At the TASK level, the (101) surface of Sr2Pd (I4/mcm) (7.6 Å film) (remark: doubtful: the cell's symmetry or starting geometry may have kept it from a lower structure) shows a work function of 2.17 eV.
According to PBEsol, trigonal ordered In₀.₂₅Al₀.₇₅P₀.₂₅As₀.₇₅ (P3m1) has a calculated smallest direct gap of 1.070 eV.
At the r2SCAN+rVV10 level, the (0 0 1) orthorhombic LaNiAu₂ surface (Cmcm) (3.7 Å slab) shows a calculated band gap of 0.00 eV.
At the LDA level, the (101̄1) trigonal CaZn₂P₂ surface (P3̄m1) (12.3 Å slab) shows an electron affinity of 4.09 eV.
At the r2SCAN+rVV10 level, a neutral W vacancy (site 3 of 3) in NbW3SSe7 (Pm) (24-atom cell) shows a mean outward shift of the defect site's first shell of neighbours of 0.019 Å and a largest shift of a host atom of 0.492 Å.
At the LDA+U level, orthorhombic SrV₂O₅ (Pmmn) shows a largest spin moment on one atom of 0.971 μB.
According to HSE06, a Cl dopant on a Se site (3-fold site) in gamma-Sr₂GeSe₄ (site fraction 1/16) (remark: doubtful: a label or description may not fit the structure that was computed) has a mean distance from the doped site to its nearest neighbour of 2.868 Å.
At the HSE12 level, a neutral Pt-on-Zr antisite defect in tetragonal MgZr₂Pt₂ (P4/mbm) (30-atom simulation cell) shows a density of states within about 0.4 eV of the Fermi level of 0.468 states/eV per atom.
At the HSE06 level, a Cd dopant on an Ag site in chalcopyrite AgAlS₂ (I4̄2d) (site fraction 1/8) (remark: doubtful: it includes the strain energy of another functional's geometry) shows a substitution energy of 1.36 eV.
At the r2SCAN level, the (1 1 0) tetragonal Sr₂AgGa surface (P4/mmm) (5.4 Å slab) shows a surface energy of 0.48 J/m2.
According to r2SCAN, the (1 0 1) tetragonal Ag₉Cu surface (P4/mmm) (8.5 Å slab) has a mean distance to the nearest neighbour of 2.770 Å, a distance between the film's outermost nuclei of 7.909 Å and a shortest distance between two atoms of 2.607 Å.
According to r2SCAN, a neutral Ag-on-Hf antisite (next to 9 Ag and 1 Pd) in Hf2PdAg3 (P4mm) (24-atom cell, from the pure elements) has a defect formation energy of 0.54 eV.